DFT results

With r²SCAN+rVV10, we obtain for NiCuAuSe [Immm] a density of 10.71 g/cm³, an energy above competing phases of 97 meV/atom, a cohesive energy of 4.00 eV/atom and a states at Fermi level of 0.26 per eV per atom.
Calculations on V₅Mn₄C₂ [I4/mmm] (double counting: fixed, bands: pbesol, kelvin: 600) with PBEsol+DMFT at 600 K with a fixed double counting yield a magnetic ions' share of the states at the poorer edge of the gap by DMFT, taken as 0 if there is no gap or a wide band sets it of 0.00 %.